| formula | system | functional | remark | result |
|---|---|---|---|---|
| clean ruthenium (0001) surface | HfCl4 adsorbed on a full inhibitor layer of octylphosphonic acid (bound by OctPO3H2 → PC8H18O3* + ½ H2; 5.7 per nm²), surface cell area 1.57 nm² | optB88-vdW//r²SCAN+rVV10 | not checked against measurements; includes a rearrangement of the surface | molecular E<sub>ads</sub>, negative for exothermic adsorption -0.51 eV |
| amorphous SiO2 with 4.1 OH per nm² | reaction O-H* + LaCp3 → O-La(C5H5)2* + CpH (LaCp3 = tris(cyclopentadienyl)lanthanum) at a full inhibitor layer of (dimethylamino)trimethylsilane (bound by SiMe3(NMe2) + H* → SiC3H9* + C2H7N; 2.8 per nm²), 1.45 nm² cell | r²SCAN+rVV10 | a spectator ligand has slipped on or left its metal; one patch of a glass that a learned potential made; the slab has a lower form | Bader charge on the reacting O atom in the transition state -1.50 e; Bader charge on the reacting H atom in the transition state 0.38 e; Bader charge on the reacting La atom in the transition state 1.93 e; Bader charge on the reacting C atom in the transition state -0.22 e |
| pristine TiN(100) | reaction Ru(tmm)(CO)3 → Ru(tmm)(CO)2* + CO* (Ru(tmm)(CO)3 = tricarbonyl(trimethylenemethane)ruthenium) at a full inhibitor layer of phenol (bound by phenol → C6H5O* + ½ H2; 5.6 per nm²), less one molecule per cell,, 10 Pa gas pressure, 1.78 nm² cell | transition-state theory on optB88-vdW//r²SCAN+rVV10 | not checked against measurements; from a constrained structure, not a true saddle; with estimated vibrations | Arrhenius activation energy E<sub>a</sub> with the adsorbed state as initial state, T = 250 °C 4.52 eV; log10 of the first-order rate constant for reaction of the adsorbed species, in s⁻¹, at 250 °C -32.3; log10 of the reactive sticking coefficient at 250 °C -42.2 |
| bare W(110) | reaction Si(OH)(OtBu)3 → Si(OtBu)3* + OH* (Si(OH)(OtBu)3 = tris(tert-butoxy)(hydroxy)silane) at a full inhibitor layer of aniline (bound by aniline → C6H6N* + ½ H2; 2.7 per nm²), less one molecule per cell,, 1.48 nm² cell | r²SCAN+rVV10 | not checked against measurements | reaction energy from the separated reactants to the adsorbed products -0.03 eV |
| amorphous HfO<sub>2</sub> surface with an OH density of 6.7 nm⁻² | reaction [C4H7O2]* + Hf(NMe2)4 → NMe2* + [C4H7O2]Hf(NMe2)3* (Hf(NMe2)4 = tetrakis(dimethylamido)hafnium) at a full inhibitor layer of butanoic acid (bound by nPrCOOH + OH* → C4H7O2* + H2O; 5.0 per nm²), less one molecule per cell,, 10 Pa gas pressure, 1.19 nm² cell | transition-state theory on optB88-vdW//r²SCAN+rVV10 | not checked against measurements; a higher saddle may lie on the way; from a constrained structure, not a true saddle; one patch of a glass that a learned potential made; the product can fall back, so it assumes a further step that takes 1 s; with estimated vibrations | lg(r<sub>net</sub> / s⁻¹) per site, competing pathways excluded, T = 150 °C -41.4; lg(r<sub>net</sub> / s⁻¹) per site, competing pathways excluded, T = 250 °C -37.5; lg(r<sub>net</sub> / s⁻¹) per site, competing pathways excluded, T = 350 °C -34.8 |
| Si<sub>0.5</sub>Ge<sub>0.5</sub>(100) surface with each dimer's Si bearing OH and its Ge bearing H, on alternate sides of the dimer row | reaction O-H* + RuO4 → O-RuO3(OH)*, surface cell area 1.22 nm² | rev-vdW-DF2//r²SCAN+rVV10 | r2SCAN+rVV10 missed its lab check on barriers; a lower path may exist; one random arrangement of the alloy | TS energy relative to separated reactants -0.28 eV |
| non-crystalline Si<sub>3</sub>N<sub>4</sub> with 4.3 surface NH<sub>2</sub> and 4.3 surface NH per square nanometer | reaction N-H* + Hf(NMe2)4 → N-Hf(NMe2)3* + HNMe2 (Hf(NMe2)4 = tetrakis(dimethylamido)hafnium) at a full inhibitor layer of 1,2-ethanedithiol (bound by ethanedithiol + NH2* → C2H5S2* + NH3; 3.4 per nm²), surface cell area 1.16 nm² | r²SCAN+rVV10 | an unconfirmed saddle; one patch of a glass that a learned potential made; the reference layer relaxed to a lower form; the slab has a lower form | Bader charge on the reacting H atom in the transition state 0.46 e; Bader charge on the reacting Hf atom in the transition state 2.42 e |
| 4H-SiC(0001), with one H on each top Si atom | reaction Si-H* + Ru(PhEt)(Et-chd) → Si-Ru(PhEt)(Et-chd·H)* (Ru(PhEt)(Et-chd) = (1-ethyl-1,4-cyclohexadiene)(ethylbenzene)ruthenium), 0.98 nm² cell | rev-vdW-DF2//r²SCAN+rVV10 | r2SCAN+rVV10 missed its lab check on barriers; a lower path may exist; its electronic state is in doubt; on the hexagonally stacked one of this polytype's two terraces; the path was followed in a higher electronic state; the saddle may be that of another motion | TS energy relative to separated reactants 2.34 eV |
| hydrogen-terminated silicon (110) surface with one H atom on each topmost Si | reaction Ru(tmm)(CO)3 → Ru(tmm)(CO)2* + CO (Ru(tmm)(CO)3 = tricarbonyl(trimethylenemethane)ruthenium), 10 Pa gas pressure, 1.25 nm² cell | transition-state theory on HSE06-D3(BJ)//r²SCAN+rVV10 | r2SCAN+rVV10 missed its lab check on sticking probabilities | lg(r<sub>net</sub> / s⁻¹) per site, competing pathways excluded, T = 150 °C -16.4; lg(r<sub>net</sub> / s⁻¹) per site, competing pathways excluded, T = 250 °C -13.2; lg(r<sub>net</sub> / s⁻¹) per site, competing pathways excluded, T = 350 °C -11.0; lg(r<sub>net</sub> / s⁻¹) per site, competing pathways excluded, T = 450 °C -9.4 |